Formula  Space group  Functional  Adsorption energy of intact H₂O from a machine-learned potential, with geometries optimized by the same potential [eV]
(012) Ir₈Ge₇B surface  Pm  PET-MAD  -0.44